YPd2Ag intermetallic (space group P4/mmm) by DFT-r2SCAN => CIELAB lightness 78, color coordinate a* 2, b* value 3, CIELAB chroma 4
Sr2PtCu3Sb4 (strontium platinum copper antimonide) (space group P-4m2) by DFT-r2SCAN => CIELAB lightness 68, color coordinate a* 4, b* value -10, CIELAB chroma 11